compound & symmetry & case & method & remark & result \\
\hline
Cr on W's site beside O on Se's site in free-standing monolayer 2H-WSe2 & - & - & rev-vdW-DF2 & its spin or shape changed in this method; not checked against measurements & binding energy E$_b$ (neutral defects, positive means attraction) -0.12 eV \\
complex of Ti_W and a nearby H adatom in unsupported monolayer 2H-WS$_2$ & - & - & rev-vdW-DF2 & the same atoms are lower as another defect; not checked against measurements & binding energy E$_b$ (neutral defects, positive means attraction) 1.55 eV \\
Al$_3$Zr & No. 221 & Al–vacancy pair on the Zr sublattice & PBEsol & not checked against measurements & binding energy E$_b$ (Zr vacancy and Al on Zr's site, positive means attraction) -0.07 eV \\
Al2Y & Fd-3m & Y on Al's site paired with one Al vacancy & RPBE & not checked against measurements & binding energy E$_b$ (Al vacancy and Y on Al's site, positive means attraction) 0.45 eV \\
Pt$_2$Si & No. 139 & Si–vacancy pair on the Pt sublattice & r²SCAN & not checked against measurements & binding energy E$_b$ (Pt vacancy and Si on Pt's site, positive means attraction) 0.43 eV \\
vanadium on Mo's site beside O on S's site in free-standing monolayer 2H-MoS2 & - & - & HSE06 & not checked against measurements & binding energy E$_b$ (neutral defects, positive means attraction) 0.22 eV \\
RhSi & Pnma & Si on Rh's site paired with one Rh vacancy & RPBE & not checked against measurements & binding energy E$_b$ (Rh vacancy and Si on Rh's site, positive means attraction) 0.46 eV \\
Al$_3$V & No. 139 & Al–V vacancy pair, D0₂₂ phase & PBEsol & not checked against measurements; uses lower magnetic states in which it wasn't relaxed & binding energy E$_b$ (Al vacancy and V vacancy, positive means attraction) 0.22 eV \\
complex of Nb_Mo and a nearby H adatom in unsupported monolayer 2H-MoSe$_2$ & - & - & rev-vdW-DF2 & the same atoms are lower as another defect; not checked against measurements & binding energy E$_b$ (neutral defects, positive means attraction) 1.29 eV \\
CoSi$_2$ & No. 225 & Co–vacancy pair on the Si sublattice & RPBE & not checked against measurements; its lowest form is 2 × Si vacancy plus Co interstitial & binding energy E$_b$ (2 × Si vacancy and Co interstitial, positive means attraction) 0.81 eV \\
YSi & No. 63 & Si–vacancy pair on the Y sublattice & r²SCAN & not checked against measurements & binding energy E$_b$ (Y vacancy and Si on Y's site, positive means attraction) 0.25 eV \\
Mo$_3$Al & No. 223 & Mo–vacancy pair on the Al sublattice & RPBE & not checked against measurements & binding energy E$_b$ (Al vacancy and Mo on Al's site, positive means attraction) 0.01 eV \\